{"compound": "rocksalt niobium carbide", "system": "B dopant on a C site (B_{C}), on 1 of 16 sublattice sites", "method": "DFT (PBEsol)", "ΔE_sub [eV]": 0.19}
{"compound": "ZnNi3O4", "space_group": "#166", "method": "HSEsol", "maximum local spin moment [Bohr magnetons]": 1.663}
{"compound": "In3GaTe2Se2", "space_group": "#156", "system": "neutral Ga on the Te site (Ga_{Te}) (next to 3 In), 32-atom supercell, elemental reference states", "method": "PBE+D3(BJ)", "remark": "doubtful", "ΔEf [eV]": 1.82}
{"compound": "As4SeS", "space_group": "#156", "system": "Br dopant on a Se site (Br_{Se}) (site 2 of 2), on 1 of 6 sublattice sites", "method": "DFT (PBEsol)", "remark": "doubtful", "density of states within about 0.4 eV of the Fermi energy [states/eV per atom]": 0.337}